Calculated properties

NiSiP$_{2}$ (P-4m2, No. 115) / r²SCAN / shortest Ni–P bond length: 2.19 Å / shortest Si–P bond length: 2.25 Å
Fe$_{2}$RhPt (Pmmm, No. 47) / r²SCAN / shortest Fe–Rh bond length: 2.61 Å / shortest Fe–Pt bond length: 2.65 Å
ZnIn$_{2}$VO$_{6}$ (P1, No. 1) / r2SCAN+U / shortest V–O bond length: 1.76 Å / shortest Zn–O bond length: 1.97 Å / shortest In–O bond length: 2.08 Å
La$_{4}$Rh$_{3}$ (I-43d, No. 220) / r²SCAN / shortest La–Rh bond length: 2.84 Å
Zr$_{2}$PtAl$_{3}$ (P6$_{3}$/mmc, No. 194) / r²SCAN / shortest Pt–Al bond length: 2.61 Å / d$_{NN}$(Zr–Zr): 3.06 Å
VRh$_{4}$Zn$_{3}$ (Pmmm, No. 47) / r²SCAN / shortest V–Rh bond length: 2.49 Å / shortest Rh–Zn bond length: 2.56 Å
Ni$_{2}$PdPt$_{8}$ (C2/m, No. 12) / r²SCAN / shortest Ni–Pt bond length: 2.61 Å / shortest Pd–Pt bond length: 2.74 Å
KPbMnBr$_{5}$ (C2/c, No. 15) / r2SCAN+U+rVV10 / shortest Mn–Br bond length: 2.50 Å / shortest Pb–Br bond length: 2.92 Å / shortest K–Br bond length: 3.20 Å
Cs$_{2}$NaCaF$_{6}$ (Fm-3m, No. 225) / r²SCAN / shortest Ca–F bond length: 2.24 Å / shortest Na–F bond length: 2.28 Å / shortest Cs–F bond length: 3.19 Å
C9H10N4O2S (P-1) / r2SCAN+rVV10 / shortest H–N bond length: 1.01 Å / shortest C–H bond length: 1.08 Å / shortest O–N bond length: 1.23 Å / shortest C–N bond length: 1.30 Å / d$_{NN}$(C–C): 1.38 Å / shortest C–S bond length: 1.68 Å
CaLaPt$_{8}$B$_{2}$ (P6/mmm, No. 191) / r²SCAN / shortest Pt–B bond length: 2.18 Å / d$_{NN}$(Pt–Pt): 2.74 Å / shortest Ca–Pt bond length: 3.12 Å / shortest La–Pt bond length: 3.16 Å
Y$_{2}$BiSb (I4$_{1}$/amd, No. 141) / r2SCAN+rVV10 / shortest Y–Sb bond length: 3.09 Å / shortest Y–Bi bond length: 3.12 Å